Calculations on Cu2CaSi (space group R-3m, #166) with DFT (r2SCAN) yield a nearest-neighbour Cu–Si distance of 2.39 Å and a nearest-neighbour Ca–Cu distance of 2.87 Å.